Simulation summary

compound  case  theory  remark  EB(Zn 2p3/2) (adsorbate-free surface E_vac = 0, calibrated to one experimental line) [eV]
fluorinated wurtzite ZnO(10-10), with 11.9 F per nm²  surface Zn atom (bonded to O and 2 F, and to Cl of the adsorbate; 0.1 Å below the adsorbate-free surface's top heavy atom) beside reacted TaCl5 (split into Cl4Ta (on F, O and Zn) and Cl (on Zn)), coverage 0.75 per nm²  r2SCAN ΔSCF on r2SCAN+rVV10 geometries  its lab check passed, but had no case like this; the surface is metastable, as it has a lower form; its calibration, in a metal, may not carry over; other products may be lower  1029.08